Calculated properties

[r2SCAN+rVV10] amorphous Ta2O5 with 4.7 OH/nm², reaction O-H* + O-AlMe2* → (O)2AlMe* + CH4 (later ligand exchange; following O-H* + AlMe3 → O-AlMe2* + CH4; the grafted Al is bonded to one O and one OH of the surface), slab model with a 1.27 nm² lateral cell (remark: one patch of a glass that a learned potential made): Bader charge of reacting O (TS) = -1.37 e, Bader charge of reacting H (TS) = 0.46 e, Bader charge of reacting Al (TS) = 2.48 e, Bader charge of reacting C (TS) = -0.64 e